{"compound": "alpha-quartz SiO2", "system": "vacancy–aluminum defect pair (v_O–Al_Si), charge 0, spin 1/2, about C1 symmetry, nucleus: O with 2 Si at 1.60 to 1.62 Å, 1.6 Å from the atom with the most spin, the lower in isotropic coupling's size of 2 such", "method": "DD-PBE0 on HSE06 geometries", "remark": "this charge is never the stable one", "¹⁷O Fermi contact term [MHz]": -39.9, "¹⁷O anisotropic HFCC A_aniso (A∥ = A_iso + 2A_aniso) [MHz]": -11.8, "nuclear quadrupole coupling constant of ¹⁷O [MHz]": -5.46, "N↑ − N↓ in the atom's Voronoi cell [electrons]": 0.068}